compound, system, functional, Bader charge of the reacting W atom at the transition state [e], Bader charge of the reacting Si atom at the transition state [e], Bader charge of the reacting H atom at the transition state [e]
bare W(110), "reaction SiH4 → SiH3* + H* (dissociative adsorption), 1.13 nm² cell", r2SCAN+rVV10, 0.14, 1.44, -0.41